Computed values

## tetragonal PbCaSn2O6 (P4/mmm, no. 123)
SCAN+rVV10 results
ΔEf: -1.99 eV per atom

## Mg4LaGa3 (P4/mmm)
hybrid DFT (HSE06) results
ΔEf: -0.37 eV per atom

## A15 V3Co, +2% biaxial strain in the (110) plane
HISS results
calculated band gap: 0.00 eV

## orthorhombic Ta4IrCd3 (Pmmm, no. 47)
hybrid DFT (HSE06) results
calculated band gap: 0.00 eV